According to HSE06 on r2SCAN geometries, an O atom (bonded to 2 Ga and 1 Zn; 3.62 Å from the defect) at an O vacancy (charge +2; the missing O was bonded to 2 Ga and 1 Zn; nearest metals Ga at 2.5 Å, Ga at 2.9 Å, Zn at 3.0 Å, Ga at 3.6 Å and In at 3.8 Å) in InGaZnO₄ in a low-density amorphous state at 4.75 g/cm³ (remark: such values missed their lab check; a learned potential made the glass) has an oxygen-17 quadrupolar coupling C_Q of 4.89 MHz.